First-principles data

r²SCAN+rVV10 run on intermetallic MgIn3Bi in P-1 finished: states at the Fermi level = 0.39 per eV per atom
r2SCAN run on ruthenium iridium copper boride RuIr3Cu2B3 in Amm2 finished: elastic constant (C44) = 98.2 GPa, elastic constant (C55) = 113 GPa, elastic constant (C66) = 117 GPa